Simulation summary

α-In2Se3-type AlGaSe3 QL, atomic order Se-Al-Se-Ga-Se (bottom first) (polar form with its fourfold metal at the bottom, uniform polarization reversal at fixed lattice) was studied in r2SCAN (remark: not checked against measurements), where its polar-to-reversed switching barrier equals 3.66 meV per 5-atom cell and its polarization switching barrier from the reversed state back to the polar state equals 336.37 meV per 5-atom cell.
Within r2SCAN, monolayer Al2O3 in the α-In2Se3 structure (coherent switching, fixed cell) (remark: not checked against measurements) is found to have a barrier to ferroelectric switching of 108.42 meV per 5-atom cell.